{"compound": "wurtzite gallium nitride", "system": "interstitial Mo atom (Mo_i), charge +2, spin 1, about Cs symmetry, nucleus: Ga with 4 N at 1.93 to 1.96 Å, 3.88 Å from the atom with the most spin", "method": "HSE", "CQ(⁶⁹Ga) [MHz]": 5.25, "η_EFG": 0.32, "Voronoi atomic spin population ρ [electrons]": 0.013, "PAW-sphere s spin population of the atom [electrons]": 0.003, "net p-electron spin within the atom's projector augmented-wave sphere [electrons]": 0.005, "integrated d spin density inside the atomic PAW sphere [electrons]": 0.003}